DFT results

Within harmonic transition-state theory on r2SCAN+rVV10//rev-vdW-DF2, the reaction Ru(cymene)* + O* → Ru(cyclo[C(C(CH3)2)CHCHC(CH3)CHCH])* + OH* on Ru(0001) (cymene: p-cymene) (remark: the same calculation in rev-vdW-DF2 missed its lab check on barriers; the barrier may be too low, as DFT didn't follow the whole path) is found to have a lg(k_f/s⁻¹) at 200 °C, site-normalised, unit coverages of -2.2, a lg(k_f/s⁻¹) at 300 °C, site-normalised, unit coverages of 0.5, a lg(k_f/s⁻¹) at 400 °C, site-normalised, unit coverages of 2.4 and a log10 of the reverse reaction rate per site in s⁻¹ at unit coverages and 300 °C of 0.9.